Computed values

With DFT-r2SCAN, we obtain for trigonal SrSn<sub>4</sub>Ta<sub>4</sub>O<sub>15</sub> (P-3m1, trigonal) a volume of 15.3 Å³/atom.
With r2SCAN+D4, we obtain for monoclinic ZnGeCl<sub>4</sub> (P2<sub>1</sub>/c, monoclinic) a volume of 26.3 Å³/atom.